crystal; space group; system; functional; remark; mean electron mass [m_e]
SnGe3AsS2Cl; Pm; -; rev-vdW-DF2; -; 0.39
Sc2GeSiO7; Cm; -; revPBE; -; 2.44
tetragonal Li2Zn2SbP; P-4m2, tetragonal; -; PBEsol+D3(BJ); doubtful: the gap is so narrow that the bands may be inverted; 0.11
monoclinic In2SeS; Pm, monoclinic; 2D slab, 2 layers thick; PBE+D3(BJ); -; 0.18
monoclinic WMoS3Se; Cm, monoclinic; -; LDA; doubtful; 0.66
monoclinic Ga3Al5Sb2As6; Cm, monoclinic; -; PBE+D3; -; 0.08
trigonal PbGe2Si9C12; P3m1, trigonal; -; PW91; -; 0.45
m-lithium zirconium oxide; -; -; PBE; -; 0.77
layered hexagonal scandium(III) nitride; -; -; LDA; doubtful: the gap is so narrow that the bands may be inverted; 0.31
monoclinic Hf2SSe3; Pm, monoclinic; 2D slab, 3 layers thick; rev-vdW-DF2; -; 0.34
rhombohedral MgZnSn2O6; R3, rhombohedral; -; LDA; -; 0.22
Cr2I3Br3; -; 2D slab; PBE; doubtful; 5.24
monoclinic CaCdBi4O12; Pm, monoclinic; -; AM05; -; 0.62
orthorhombic dicopper sulfate (Cu2SO4); Fddd, orthorhombic; -; rVV10; -; 0.80
Be4Zn6SeS3Te6; Pm; -; revPBE; -; 0.17
monoclinic ScGa3Al2N6; Cm, monoclinic; -; r2SCAN; -; 0.27